DFT results

Task: estimate the HSE06 result for interstitial Au in monoclinic HfO2 (space group P21/c) (net spin 0 μB at charge +1 and 1 μB at charge 0) (remark: one charge is never the lowest (negative U); from an extrapolated curve; such barriers missed their lab check, and real ones can be far lower).
Answer: Eb,n (classical, CC diagram, q = +1 before capture) 0.05 eV